Simulation summary

formula, space group, functional, volume per atom [Å^3/atom]
Be2VO3F3, C2, r²SCAN, 14